## Ga2CO [P3m1], (11-20) facet, 6.7 Å thick film
r2SCAN meta-GGA results
remark: doubtful: it includes the strain energy of another functional's geometry
specific surface energy: 1.17 J/m2

## α-PbO2-type SnO2 [Pbcn], (001) surface, 7.9 Å film
DFT (PBEsol) results
specific surface energy: 1.56 J/m2